According to r²SCAN, Mg$_2$ZnS$_3$ (Cc) has a lattice thermal conductivity along the a axis at 300 K from the Boltzmann transport equation with r2SCAN of 13.55 W m-1 K-1, a lattice contribution to the thermal conductivity along b at 300 K (Boltzmann transport, r2SCAN meta-GGA) of 11.67 W m-1 K-1, a r2SCAN BTE lattice thermal conductivity along c at 300 K of 13.73 W m-1 K-1, a phonon mean free path at which the normalized cumulative κ$_L$ reaches 0.5 (BTE with r2SCAN, T = 300 K) of 112.0 nm, a r2SCAN-BTE orientationally averaged lattice thermal conductivity at 300 K in the isotopically pure limit of 13.34 W m-1 K-1 and a four-phonon scattering rate of heat-carrying phonons normalized to their total rate at 300 K (Boltzmann equation, r2SCAN functional) of 7.6 %.